Calculated properties

With r2SCAN, we obtain for a neutral As-on-In antisite defect (AsIn) in InGa2As3 (indium gallium arsenide) [Pmm2] (24-atom supercell, referenced to the pure elements) a formation energy of 2.05 eV.